DFT results

crystal	symmetry	method	remark	mixing energy relative to TiCrN2 and TiVN2 in the R-3m structure [meV per atom]	Poisson's ratio νH in the Hill approximation	aggregate compressional wave velocity VP [km s⁻¹]	polycrystalline transverse sound velocity [km s⁻¹]	Debye temperature ΘD from the average sound velocity [K]
Ti3VCr2N6	C2/m, No. 12	GGA-PBEsol	doubtful	18.98	0.264	9.245	5.236	838.9